Calculated properties

Crystal; Case; Method; Remark; Forward barrier [eV]; Reverse barrier [eV]; Reaction energy (final less initial state) [eV]
regular bond between Ga and O near the interface of amorphous SiO2 on β-phase Ga2O3(-201); 0.0 Å into the β-Ga2O3 from interface 1, total charge 0, reaction: Ga-O + NH3 → Ga-NH2 + H-O; r2SCAN+rVV10; "one path at one site in one model; not checked against measurements"; 0.72; 0.37; 0.35